Computed values

r²SCAN+D3(BJ) run on Sc3YO6 (R-3, rhombohedral) (remark: without LO-TO splitting) finished: highest Γ-point phonon frequency = 683 cm⁻¹